Crystal	Case	Functional	Remark	Result
CH₃CH₂I* dissociation into C₂H₅* + I* on the Rh(111) surface at an acac coverage of 1.9 nm⁻²	1.57 nm² cell, acac: acetylacetonate	optB88-vdW//rev-vdW-DF2	the same calculation in rev-vdW-DF2 missed its lab check on clean surfaces' barriers; any barrier to entering the layer is left out	ETS relative to the gas-phase reactant -0.77 eV
bare amorphous Al2O3	surface O atom (bonded to 2 Al, and to Ti of the adsorbate; 0.2 Å above the adsorbate-free surface's top heavy atom) beside intact adsorbed TiCl4, coverage 0.90 per nm²	PBEsol ΔSCF on r²SCAN+rVV10 geometries	its lab check passed, but had no case like this; one small patch, and a learned potential made the glass; at best metastable, as a reacted form is lower	O 1s BE (vs. E_vac of the adsorbate-free surface, one-point calibration to experiment) 536.85 eV; O 1s binding energy shift relative to the substrate peak -0.04 eV
gaseous SbMe2(OiPr)	name: isopropoxodimethylantimony	B2GP-PLYP-D3(BJ)//ωB97X-D3(BJ)	not checked against measurements	first vertical ionization energy 8.47 eV; adiabatic ionization energy 7.94 eV
α-cristobalite SiO₂(101) with a single-silanol density of 4.9 nm⁻²	reaction O-H* + BF3 → O-BF2* + HF (first ligand exchange), 1.63 nm² surface cell	r²SCAN+rVV10	-	vacuum-referenced highest occupied level of the reacted slab once any volatile product has desorbed -8.42 eV; lowest unoccupied orbital energy of the slab on the vacuum scale after the step, once any gaseous product has left -1.66 eV; Δμ⊥ per cell after the step vs. the surface before it (positive outward, any gas product removed) -0.10 e Å